Calculations on a substrate-free HfO₂ film with a thickness of 2 cation layers, cut parallel to the (111) plane of the polar Pca21 crystal (polar along c, each face carrying 4 H₂O per 45 Å² cell, with 1 H⁺ fewer on the positive face and 1 more on the negative face) with HSE06 on r2SCAN+rVV10 geometries (remark: not checked against measurements) yield a specific surface energy (mean of both faces, relative to the crystal and free H2O at 0 K) of -0.2 J/m², an E − E_ref (ref.: bulk monoclinic P21/c with isolated H₂O at 0 K) of -57.0 meV per cation, an E(parent bulk) − E(monoclinic P21/c bulk) of 72.4 meV per cation and a ΔE per cell for H₂O uptake by the bare film (ΔE < 0 is favorable) of -7.902 eV.
With LDA on r2SCAN+rVV10 geometries, we obtain for a free-standing (100) film of 2 cation layers cut from monoclinic (P21/c) ZrO2 (bare) (remark: not checked against measurements) a specific surface energy (mean of both faces) of 1.7 J/m², an E_rel (reference: bulk monoclinic P21/c) of 1460.4 meV per cation and an absolute value of the vacuum-level discontinuity across the film of 0.00 eV.
With LDA on r2SCAN+rVV10 geometries, we obtain for a free-standing (011) film of 12 cation layers cut from monoclinic (P21/c) Hf0.5Zr0.5O2 (Hf and Zr in alternate planes, bare) (remark: not checked against measurements) a specific surface energy (mean of both faces) of 1.8 J/m², an E_rel (reference: bulk monoclinic P21/c) of 344.1 meV per cation and an absolute value of the vacuum-level discontinuity across the film of 0.03 eV.